{"formula": "CaPtP(112̄0) surface", "sg": "#194", "case": "4.0 Å film", "xc": "rev-vdW-DF2", "work function [eV]": 3.98}
{"formula": "Pd5Sn", "case": "(110) film, about 9 Å thick ({111} on the underlying cubic axes), with Ni for the outermost Pd", "xc": "PBEsol", "calculated band gap [eV]": 0.00}